DFT results

We ran r2SCAN+rVV10 on the band of the antisymmetric Si-O stretch of O bonded to two Si (one mode per cell) at the reacting site after the step O-H* + SiMe3(NMe2) → O-SiMe3* + HNMe2 on α-quartz SiO2(10-10) with 7.6 vicinal silanols per nm² (1.3 nm² cell) (remark: not checked against measurements; the product may have lower forms) and found that its infrared intensity (per cell, field normal to the surface) is 190 km/mol.

We ran r2SCAN+rVV10 on one H2 molecule on free-standing single-layer 1H-MoSe2 with one Se atom removed from the top face (dissociated, with chemical bonding to the sheet) (remark: one such state, which may not be the lowest) and found that its net spin moment is 2 μB.

We ran r2SCAN+rVV10 on the band of the wag of AsH2 bonded to Si (one mode per cell) at the reacting site after the step AsH3(g) → AsH2* + H* (at the two atoms of one dimer (bare Si and bare Si)) on clean Si0.25Ge0.75(001)(2×1) (in-plane cell area of 2.5 nm²) (remark: not checked against measurements; the product may have lower forms) and found that its infrared intensity (per cell, field normal to the surface) is 5.1 km/mol.

When a C atom (bonded to H and 2 C, and to Al of the surface; one of 2 alike) of adsorbed HfCp(NMe2)3 (with a ligand detached from its metal) on AlN(10-10) (clean surface) (adsorption density 0.59 nm⁻²) is calculated with r2SCAN on r2SCAN+rVV10 geometries (remark: partly dissociated, with a bond stretched by over 18%; at best metastable, as a reacted form is lower), the Bader charge of C (ground state) is -0.41 e, the Bader charge of C (with the core hole, counting its charge) is -1.39 e and the adsorbate's gain of Bader electrons with the core hole (which overstates the charge transfer) is 0.19.

We ran harmonic transition-state theory on optB88-vdW//rev-vdW-DF2 on the reaction Ru(C6H6)(tmm)* + O* → Ru(cyclo[CCHCHCHCHCH])(tmm)* + OH* on Ru(0001) (tmm: trimethylenemethane) (remark: the same calculation in rev-vdW-DF2 missed its lab check on barriers; an adsorbate's ring lies on the surface, and has nearly left its metal) and found that its log10 of the backward rate constant in s⁻¹ (300 °C, per site at unit coverages) is -19.7.

We ran harmonic transition-state theory on RPBE//rev-vdW-DF2 on C2H6* dissociating to C2H5* + H* on Al/Cu-terminated η2-CuAl(001) (b < c < a) and found that its log10 of the backward rate constant in s⁻¹ (300 °C, per site at unit coverages) is 0.7 and its log10 of the reaction probability per collision from the gas (300 °C) is -16.0.

We ran transition-state theory with Eckart tunneling on ωB97M-V//ωB97X-D3(BJ) on the gas-phase protonolysis Rh(Me-amd)(CO)2 + CH3SH → Rh(CH3S)(CO)2 + HMe-amd (HMe-amd: N,N'-dimethylacetamidine, Me-amd: N,N'-dimethylacetamidinate) (remark: this method missed its lab check on rates) and found that its log10 of the rate constant in cm³ molecule⁻¹ s⁻¹ (100 °C, high-pressure limit) is -17.9, its log10 of the rate constant in cm³ molecule⁻¹ s⁻¹ (200 °C, high-pressure limit) is -17.3, its log10 of the rate constant in cm³ molecule⁻¹ s⁻¹ (300 °C, high-pressure limit) is -16.8 and its log10 of the rate constant in cm³ molecule⁻¹ s⁻¹ (400 °C, high-pressure limit) is -16.5.

We ran HSE06 on a Ti substitutional on Zr neighboring an Y substitutional on Zr (Ti_Zr–Y_Zr) in monoclinic O2Zr (space group P21/c, No. 14) (charge 0, spin 1/2, about C1 symmetry, nucleus: O with 1 Ti at 2.07 Å and 3 Zr at 2.19 to 2.48 Å, 2.66 Å from the atom with the most spin) (remark: a lower, rearranged state exists) and found that its isotropic ¹⁷O hyperfine coupling a is -4.61 MHz, its axial ¹⁷O hyperfine coupling b (A∥ = a + 2b) is -4.40 MHz, its quadrupole coupling eQVzz/h of ¹⁷O is -0.98 MHz, its field-gradient asymmetry η is 0.82, its net spin on the atom (in its Voronoi cell) is 0.023 electrons and its net s spin on the atom (in its PAW sphere) is 0.001 electrons.

We ran r2SCAN ΔSCF on HSE06 geometries on an O atom (bonded to 3 Al at 1.82 to 2.11 Å; 4.7 Å from the defect's centre; 6.7 Å into the amorphous Al2O3 from the interface) at an O vacancy (charge +2; 3.8 Å into the amorphous Al2O3 from the interface) in a stack of Al2O3 on Si(001) (remark: atoms' shifts narrowly missed their lab check; one small model of the interface; includes a wider rearrangement of the stack; an unsure alignment; a final state kept from drawing electrons into an empty level) and found that its core-level O 1s binding-energy shift (relative to the same atom without the defect) is 1.61 eV.

When the loss of one Cl atom from adsorbed MoCl5 to the Mo(321) surface, leaving MoCl4* and Cl*, at a CH3 precoverage of 7.2 per nm² (in-plane cell area 1.11 nm²) is calculated with harmonic transition-state theory on RPBE//rev-vdW-DF2 (remark: the layer rearranges into a higher form than its reference, and a lower one may exist; the search may have missed a lower arrangement of the layer; may be too fast, as any rise to the separated fragments isn't counted; the reactant is unbound in this method, so this means little), the log10 of the forward rate constant in s⁻¹ (200 °C) is 10.1, the log10 of the forward rate constant in s⁻¹ (300 °C) is 10.5 and the log10 of the forward rate constant in s⁻¹ (400 °C) is 10.9.

We ran r2SCAN on HSE06 geometries on a Hf substitutional on La neighboring a La monovacancy (Hf_La–V_La) in hexagonal La2O3 (space group P-3m1, No. 164) (charge -1, spin 1/2, about C1 symmetry, nucleus: La with 8 O at 2.38 to 2.89 Å, 2.79 Å from the atom with the most spin) (remark: this charge is never the stable one; not fully relaxed; the isotropic part lacks core polarization) and found that its isotropic ¹³⁹La hyperfine coupling a is -19.2 MHz and its axial ¹³⁹La hyperfine coupling b (A∥ = a + 2b) is -1.29 MHz.

When the reaction Ni(CH2CHCH2)(Cp)* → Ni(CH2CCH2)(Cp)* + H* on Ni-terminated δ-Ni2Si(100) (axes b < a < c) precovered with 7.6 H per nm² (in-plane cell area 1.05 nm²) is calculated with rev-vdW-DF2 (remark: this method missed its lab check on clean surfaces' barriers; the surface itself rearranges; the layer rearranges into a higher form than its reference, and a lower one may exist; only an estimate, as no saddle converged; it binds differently on the clean surface), the energy of the transition state less that on the clean surface, both relative to the gas is 0.82 eV.

We ran rev-vdW-DF2 on a 6-atom Ni nanocluster on β-Si3N4(10-10) whose surface holds 4.5 NH2 and 4.5 NH per nm² (lowest total energy among the structures sampled, no cluster-surface reaction) (remark: the same calculation in r2SCAN+rVV10 missed its lab check; an atom lies within the surface; rests on an intact structure that is metastable against reacting with the surface) and found that its energy to split into adsorbed clusters of 4 and 2 atoms is 2.16 eV.

When V_Ge near the SiO2/Si0.25Ge0.75(001) interface (Si0.25Ge0.75 strain-relaxed) (9.0 angstroms inside the Si0.25Ge0.75 from interface 2, at a site with 3 Ge and 1 Si bonds) is calculated with TASK (remark: one site in one model; one charge is only metastable; not converged with the cell's size; the same calculation in HSE06 missed its lab check), the transition level above valence band of Si0.25Ge0.75 (-2/-3) is 0.83 eV and the transition level above valence band of Si0.25Ge0.75 (-3/-4) is 1.26 eV.

When a shorted metal-ferroelectric-metal structure of Pca2_1 Hf0.5Zr0.5O2(001) with O-terminated IrO2(100) as top and bottom electrodes (8 cation planes thick, ordered alloy, rutile IrO2 strained to fit the film, abrupt single-domain model, polarization counted from cubic fluorite, with 1 O removed for each outermost cation at its top interface, polarized toward the top interface, planes counted from the interface that the polarization points away from) is calculated with r2SCAN+rVV10 (remark: not checked against measurements; some inner layers became tetragonal or distorted; an electrode reconstructed), the out-of-plane polar cation-anion offset in cation plane 2 is 0.07 Å, the out-of-plane polar cation-anion offset in cation plane 3 is 0.15 Å, the out-of-plane polar cation-anion offset in cation plane 4 is 0.16 Å, the out-of-plane polar cation-anion offset in cation plane 5 is 0.16 Å, the out-of-plane polar cation-anion offset in cation plane 6 is 0.16 Å and the out-of-plane polar cation-anion offset in cation plane 7 is 0.14 Å.

When Co(CO)2 adsorbed on the Al/Co-terminated (110) surface of CoAl precovered with Al at 13.2 nm⁻² (in-plane cell area 0.91 nm²) is calculated with rev-vdW-DF2 (remark: this method missed its lab check on clean surfaces; a ligand is bound by another atom than usual), the change in adsorption energy from the clean surface (positive if weaker) is -0.73 eV.